1. AlCoFe2Sc2 (space group C2/m): PBEsol mean distance from Fe to its 6 nearest neighbours 2.468 Å
2. GaCo2Mo (space group I4/mmm): RPA@r2SCAN (remark: doubtful: it includes the strain energy of another functional's geometry) formation energy -0.03 eV per atom
3. SnCaO3 (space group Cmcm): PBEsol formation energy -2.32 eV per atom
4. GaAlCu3NiHf2 (space group P3m1), (2+2) SL: r²SCAN density of states within about 0.4 eV of the Fermi level 0.396 states/eV per atom
5. MoNbS4 (space group R-3m), (1+1) SL: LDA density of states within about 0.4 eV of the Fermi level 0.489 states/eV per atom
6. FeNi4Pt (space group Amm2): PBEsol formation energy -0.11 eV per atom
7. Hf2ScAs (space group Cmcm): MS0 density of states within about 0.4 eV of the Fermi level 0.760 states/eV per atom
8. Al2CoIr2FeMn2 (space group P-4m2): PBEsol+DMFT calculated band gap 0.00 eV